Calculated properties

With PBEsol, we obtain for the (11-20) MgFeO2 surface (R-3m) (4.4 Å film) a DOS near E_F (about ±0.2 eV) of 0.482 states/eV per atom, a degree of spin polarisation around E_F of -36.11 % and a highest spin magnetic moment among all atomic sites of 3.252 Bohr magnetons.

With LDA, we obtain for the point defect O_i^0 in TaWMoP3 (P3m1) (24-atom cell, from the pure elements) a defect formation energy of 1.0 eV.

Calculations on the (010) Al2InGa3Sb6 surface (Cm) (13.1 Å film) with PBEsol yield an electron affinity (EA) of 4.1 eV.

With HSE06@PBE, we obtain for a 2D sheet of InGaSSe (R3m) (2 layers) (remark: doubtful) an electron affinity (EA) of 4.7 eV.

Calculations on the point defect V_Al^0 in AlGa2N3 (Imm2) (30-atom cell, from the pure elements) with SevenNet-0+D3(BJ) (machine-learned potential) yield a defect formation energy of 9.9 eV.

Calculations on a 2D sheet of ordered InSe0.5S0.5 (P3m1) (4 layers) with HSE06@PBE yield a theoretical direct band gap of 1.441 eV.

Calculations on hexagonal antiperovskite Ba3NBi with PBE (remark: doubtful) yield a mean clamped-ion dielectric constant of 11.71 and a polarization-averaged long-wavelength refractive index of 3.422.

With rev-vdW-DF2, we obtain for a 2D sheet of YbGePI (R3m) (1 layer) an average nearest-neighbor distance ⟨d_NN⟩ of 2.763 Å, a thickness excluding van der Waals radii of 4.994 Å and a unit-cell parameter a of 3.926 Å.

With PBE, we obtain for Ru3Rh (Imm2) a mean atomic volume of 14 Å³/atom.

Calculations on the point defect V_Th^0 (next to 4 Ge and 3 Si) in ordered ThSi0.5Ge0.5 (Pmc21) (32-atom cell, from the pure elements) with r2SCAN+rVV10 yield a defect formation energy of 3.7 eV.

Calculations on the point defect V_Sn^0 in SnGe5 (P3m1) (24-atom cell) with r2SCAN yield an average outward relaxation of the first-neighbor shell around the defect of -0.289 Å and a maximum host-atom displacement Δr_max of 0.449 Å.

Calculations on the (11-20) MnZnOTe surface (P3m1) (5.9 Å film) with PBE yield a valence band maximum below the vacuum level of 4.8 eV.